Computed values

Formula  Symmetry  System  Functional  Remark  Result
Li2MnCoAs2  P-4m2  -  DFT-PBE  doubtful  density of states within about 0.2 eV of the Fermi level 0.610 states/eV per atom; spin polarisation near the Fermi level -7.88 %; largest spin moment on one atom 2.417 μB
nickel monoaluminide (NiAl)  -  (110) surface slab, approx. thickness 8 Å, Ti instead of the outermost Al  DFT-PBEsol  -  density of states within about 0.2 eV of the Fermi level 0.606 states/eV per atom